hydroxylated m-HfO<sub>2</sub>(001) slab with 7.6 bridge-bonded OH per nm² of surface, surface Hf atom (bonded to 5 O, and to F of the adsorbate; 1.2 Å below the adsorbate-free surface's top heavy atom) beside reacted MoF6 (split into F5MoO (with O from the slab, on Hf) and F (on Hf)), coverage 0.95 per nm² / HSE06 ΔSCF on r2SCAN+rVV10 geometries (remark: its lab check passed, but had no case like this; other products may be lower; less sure for a transition metal in a compound) / core-level Hf 4f7/2 binding-energy shift (relative to the substrate's own line): 0.69 eV